Computed values

[HSE06] Ru3CoAl4 (space group P4/mmm): density of electronic states g(E) within roughly 0.4 eV on either side of the Fermi level = 0.482 states/eV per atom
[LDA] HfW2TiSi4 (space group Pm), Ga substituting for Si (site 1 of 4), substituted fraction x = 1/16: density of electronic states g(E) within roughly 0.4 eV on either side of the Fermi level = 0.513 states/eV per atom
[r²SCAN+SOC] YZr3N4 (space group Pm-3m), Ta substituting for Zr, substituted fraction x = 1/12: density of electronic states g(E) within roughly 0.4 eV on either side of the Fermi level = 0.299 states/eV per atom
[r²SCAN+SOC] MgZr2In (space group P4/mmm): density of electronic states g(E) within roughly 0.4 eV on either side of the Fermi level = 0.780 states/eV per atom
[r²SCAN+rVV10] BaPbVO4 (space group Cmcm): density of electronic states g(E) within roughly 0.4 eV on either side of the Fermi level = 0.298 states/eV per atom, spin polarisation of the electronic states near the Fermi level = 97.19 %, maximum local spin moment = 0.891 μ_B
[optPBE-vdW] Hf5C3Sn2 (space group C2/m): density of electronic states g(E) within roughly 0.4 eV on either side of the Fermi level = 0.281 states/eV per atom
[PBEsol] ZrCu7Al5 (space group Cm): density of electronic states g(E) within roughly 0.4 eV on either side of the Fermi level = 0.298 states/eV per atom
[LDA] NiAs-type aluminum arsenide (space group P63/mmc): density of electronic states g(E) within roughly 0.4 eV on either side of the Fermi level = 0.242 states/eV per atom
[HISS] BaSrPtZn (space group R3m): density of electronic states g(E) within roughly 0.4 eV on either side of the Fermi level = 0.580 states/eV per atom
[PBEsol] Zr5Ti3N8 (space group P4/mmm): density of electronic states g(E) within roughly 0.4 eV on either side of the Fermi level = 0.372 states/eV per atom, shear modulus (VRH average) = 173.6 GPa, polycrystalline Young's modulus (Hill) = 429.5 GPa, elastic stiffness c11 = 496.9 GPa, elastic stiffness c12 = 212.6 GPa, elastic stiffness c13 = 109.0 GPa
[LDA] Ti5Nb5Si6 (space group Cm), neutral Si vacancy (site 2 of 4), 48-atom cell: density of electronic states g(E) within roughly 0.4 eV on either side of the Fermi level = 0.785 states/eV per atom
[HSE06] Zr3SiO (space group Cmcm): density of electronic states g(E) within roughly 0.4 eV on either side of the Fermi level = 0.285 states/eV per atom, shear modulus (VRH average) = 98.45 GPa, polycrystalline Young's modulus (Hill) = 246.7 GPa, νH = 0.253
[mBEEF] Sr3NbTi2O9 (space group Cmmm): density of electronic states g(E) within roughly 0.4 eV on either side of the Fermi level = 0.192 states/eV per atom
[r²SCAN+rVV10] Au5Cu3 (space group Cmmm): density of electronic states g(E) within roughly 0.4 eV on either side of the Fermi level = 0.275 states/eV per atom
[TPSS] CaTcF6 (space group Fm-3m), neutral missing Tc atom, calculated in a cell of 32 atoms (remark: doubtful: the average over energy may be far from the value at the Fermi level itself, and can even change the other way): density of electronic states g(E) within roughly 0.4 eV on either side of the Fermi level = 1.365 states/eV per atom
[vdW-DF2] Sr3Zn11 (space group C2/m): density of electronic states g(E) within roughly 0.4 eV on either side of the Fermi level = 0.424 states/eV per atom
[r²SCAN+SOC] CuGa2Te4 (space group P-42m), neutral missing Te atom, calculated in a cell of 28 atoms: density of electronic states g(E) within roughly 0.4 eV on either side of the Fermi level = 0.353 states/eV per atom
[HSE06] Sn4GeSi9 (space group Cm), neutral missing Sn atom (site 2 of 4), calculated in a cell of 42 atoms: density of electronic states g(E) within roughly 0.4 eV on either side of the Fermi level = 0.142 states/eV per atom
[LDA] ScHfPd6 (space group P4/mmm), Ni substituting for Pd (next to 4 Hf and 8 Pd), substituted fraction x = 1/24 (remark: doubtful: the average over energy may be far from the value at the Fermi level itself, and can even change the other way): density of electronic states g(E) within roughly 0.4 eV on either side of the Fermi level = 0.385 states/eV per atom
[WC] Ti13Si3 (space group Pmm2): density of electronic states g(E) within roughly 0.4 eV on either side of the Fermi level = 1.080 states/eV per atom
[HSE06] PtCu3 (space group Pm-3m), Sc substituting for Cu, substituted fraction x = 1/24: density of electronic states g(E) within roughly 0.4 eV on either side of the Fermi level = 0.205 states/eV per atom
[r²SCAN+rVV10] MnRh2TeO8 (space group P2/m): density of electronic states g(E) within roughly 0.4 eV on either side of the Fermi level = 0.306 states/eV per atom, spin polarisation of the electronic states near the Fermi level = 29.65 %, maximum local spin moment = 2.846 μ_B
[PBEsol] zeta-Fe2N-type tungsten semicarbide, Mo substituting for W, substituted fraction x = 1/16: density of electronic states g(E) within roughly 0.4 eV on either side of the Fermi level = 0.482 states/eV per atom
[r²SCAN+rVV10] B2 RuAl (space group Pm-3m), Mo substituting for Ru, 1 in 16: density of electronic states g(E) within roughly 0.4 eV on either side of the Fermi level = 0.600 states/eV per atom